DFT results

Bi₂RuZr₃Hf₃ (P6̄2m, No. 189) by HSE06 (remark: doubtful: it includes the strain energy of another functional's geometry) -> formation energy -0.5 eV/atom
NbHf₃O₈ (P4̄m2, No. 115) by SevenNet-l3i5 (machine-learned potential) -> formation energy -3.2 eV/atom